First-principles data

transition-state theory on r2SCAN+rVV10 predicts that MoCl5 adsorbed on a full inhibitor layer of butanal (bound by butanal → C4H7O* + ½ H2; 3.8 per nm²) on pristine Ru(0001) (in-plane cell area 1.57 nm², pressure of the gas 10 Pa) (remark: not checked against measurements; it binds more strongly between the inhibitors; the adsorbed precursor is ionized, so this holds only at about one per cell; with estimated vibrations) has a log10 of the equilibrium site occupancy (fraction of sites) by the intact molecule at 400 °C, neglecting reactions of -2.9.
transition-state theory on rev-vdW-DF2//r2SCAN+rVV10 predicts that (cyclopentadienyl)tris(dimethylamido)hafnium adsorbed on a full inhibitor layer of methanesulfonic acid (bound by MeSO3H + NH2* → CH3SO3* + NH3; 3.4 per nm²), less one molecule per cell, on a-Si3N4 with 4.3 NH2/nm² and 4.3 NH/nm² (in-plane cell area 1.16 nm², pressure of the gas 10 Pa) (remark: not checked against measurements; one patch of a glass that a learned potential made; the slab has a lower form; with estimated vibrations) has a log10 of the equilibrium site occupancy (fraction of sites) by the intact molecule at 250 °C, neglecting reactions of -7.9.
transition-state theory on optB88-vdW//r2SCAN+rVV10 gives (cyclopentadienyl)tris(dimethylamido)hafnium adsorbed on a full inhibitor layer of trimethylamine (bound by NMe3 → C3H8N* + ½ H2; 3.4 per nm²), less one molecule per cell, on pristine W(110) (in-plane cell area 1.48 nm², pressure of the gas 10 Pa) (remark: not checked against measurements; with estimated vibrations) a log10 of the equilibrium site occupancy (fraction of sites) by the intact molecule at 250 °C, neglecting reactions of -4.4.
transition-state theory on ωB97M-V//r2SCAN+rVV10 gives RuO4 adsorbed on a full inhibitor layer of octylphosphonic acid (bound by OctPO3H2 + OH* → PC8H18O3* + H2O; 0.7 per nm²) on methylated amorphous SiO2 (a model of SiOCH), with 2.8 Si-CH3 and 1.4 OH per nm² (1.45 nm² cell, gas at 10 Pa) (remark: not checked against measurements; one patch of a glass that a learned potential made; the slab may have a lower form; with estimated vibrations) a log10 of the equilibrium site occupancy (fraction of sites) by the intact molecule at 250 °C, neglecting reactions of -7.5.
transition-state theory on ωB97M-V//r2SCAN+rVV10 predicts that bis(2,4-dimethylpentadienyl)ruthenium adsorbed on a-HfO2 with a surface OH coverage of 6.7 per nm² (in-plane cell area 1.19 nm², pressure of the gas 10 Pa) (remark: not checked against measurements; one patch of a glass that a learned potential made) has a log10 of the equilibrium site occupancy (fraction of sites) by the intact molecule at 250 °C, neglecting reactions of -0.1.
transition-state theory on ωB97M-V//r2SCAN+rVV10 gives (dimethylamino)trimethylsilane adsorbed on clean, unfunctionalized surface of amorphous Al2O3 (in-plane cell area 1.11 nm², pressure of the gas 10 Pa) (remark: not checked against measurements; one patch of a glass that a learned potential made) a log10 of the equilibrium site occupancy (fraction of sites) by the intact molecule at 250 °C, neglecting reactions of 0.0.